First-principles data

crystal, space group, theory, remark, result, expt.
antiperovskite Mn3AgN, Pm-3m, r²SCAN, not the ground state, ρ_calc 7.285 g cm⁻³; average nearest-neighbor distance ⟨dNN⟩ 2.181 Å; cell parameter a 4.028 Å; average nearest-neighbor distance at the 12-coordinate Ag site 2.848 Å, "a = 4.019 Å (Mn4N type, 298 K)"
SrMgSe2, R3m, r²SCAN, -, ρ_calc 4.414 g cm⁻³; average nearest-neighbor distance ⟨dNN⟩ 2.864 Å; cell parameter a 4.079 Å; lattice parameter c 21.14 Å; average nearest-neighbor distance at the 6-coordinate Sr site 3.098 Å, -
tetragonal Au2 Ga1 In1 Se4, I4̄2m, r²SCAN, -, ρ_calc 7.118 g cm⁻³; average nearest-neighbor distance ⟨dNN⟩ 2.510 Å; cell parameter a 5.860 Å; lattice parameter c 12.15 Å; average nearest-neighbor distance at the 4-coordinate Au site 2.598 Å, -
rhombohedral Ag1 Cl3, R3̄m, HSE, -, ρ_calc 3.192 g cm⁻³; average nearest-neighbor distance ⟨dNN⟩ 2.400 Å; cell parameter a 4.210 Å; lattice parameter c 21.78 Å; d_avg (Cl site to first-shell neighbours) 2.580 Å, -
rhombohedral B2 Cs2 O6 Zr1, R3̄m, HSE, -, ρ_calc 4.290 g cm⁻³; average nearest-neighbor distance ⟨dNN⟩ 1.737 Å; cell parameter a 5.356 Å; lattice parameter c 22.18 Å; average nearest-neighbor distance at the 9-coordinate Cs site 3.123 Å, -
triclinic ordered ScTe₀.₅Se₁.₅, P1, r²SCAN, -, ρ_calc 4.794 g cm⁻³; average nearest-neighbor distance ⟨dNN⟩ 2.632 Å; cell parameter a 6.740 Å; unit cell dimension b 6.799 Å; lattice parameter c 7.598 Å; mean shortest distance from Se to any other atom 2.570 Å, -
orthorhombic Au2 K1, Imma, r²SCAN, -, ρ_calc 9.491 g cm⁻³; average nearest-neighbor distance ⟨dNN⟩ 2.943 Å; cell parameter a 4.754 Å; unit cell dimension b 8.054 Å; lattice parameter c 7.916 Å; average nearest-neighbor distance at the 4-coordinate Au site 2.815 Å, -
tetragonal Co4 Pd5, I4/mmm, GGA-PBEsol, -, ρ_calc 10.93 g cm⁻³; average nearest-neighbor distance ⟨dNN⟩ 2.541 Å; cell parameter a 8.045 Å; lattice parameter c 3.604 Å; average nearest-neighbor distance at the 12-coordinate Pd site 2.650 Å, -
BaRhGeSi2, I4mm, r²SCAN, -, ρ_calc 6.125 g cm⁻³; average nearest-neighbor distance ⟨dNN⟩ 2.632 Å; cell parameter a 4.375 Å; lattice parameter c 10.46 Å; average nearest-neighbor distance at the 17-coordinate Ba site 3.406 Å, -
AlBP2, Pmc21, r²SCAN, -, ρ_calc 2.620 g cm⁻³; average nearest-neighbor distance ⟨dNN⟩ 2.086 Å; cell parameter a 3.474 Å; unit cell dimension b 6.235 Å; lattice parameter c 5.837 Å; average nearest-neighbor distance at the 4-coordinate Al site 2.334 Å, -
cubic Al1 Cu1 Pd1 Zr1, F4̄3m, r²SCAN, -, ρ_calc 7.567 g cm⁻³; average nearest-neighbor distance ⟨dNN⟩ 2.739 Å; cell parameter a 6.324 Å; average nearest-neighbor distance at the 8-coordinate Cu site 2.739 Å, -
Hf2TiO6, P-3m1, r2SCAN+D3(BJ), -, ρ_calc 7.026 g cm⁻³; average nearest-neighbor distance ⟨dNN⟩ 2.057 Å; cell parameter a 3.153 Å; lattice parameter c 13.75 Å; average nearest-neighbor distance at the 3-coordinate O site 2.057 Å, -